LDA (VWN) run on Au3In2 (space group Fddd) finished: theoretical band gap = 0.00 eV
PBEsol+DMFT run on MoCr3B4 (space group Pm) finished: largest persistent d-electron local moment in the paramagnet = 0.347 Bohr magnetons, largest unscreened (instantaneous) d-shell local moment = 1.927 Bohr magnetons, quasiparticle mass renormalization = 1.290